First-principles data

| Crystal | Case | Method | Remark | Theoretical centroid of the majority-spin Se p-derived in-gap level, measured from the valence band maximum [eV] | Theoretical E_min − E_VBM of the majority-spin Se p in-gap band [eV] | Theoretical majority-spin Se p gap-level top, E − E_VBM [eV] | Majority-spin Se p gap-state occupancy [%] | Share on Se of the majority-spin Se p level in the gap [%] |
|---|---|---|---|---|---|---|---|---|
| monoclinic β-Ga2O3 (C2/m) with 4.17% of the Ga atoms replaced by Se (1.6×10²¹ cm⁻³) | periodic neutral impurity centers of C1h symmetry, 4 O in the first coordination shell, pristine r2SCAN lattice vectors, non-SOC calculation | HSE06 on r2SCAN geometries | not checked against measurements; another form is close in energy, and other methods may prefer it | 1.90 | 1.87 | 1.93 | 100 | 47 |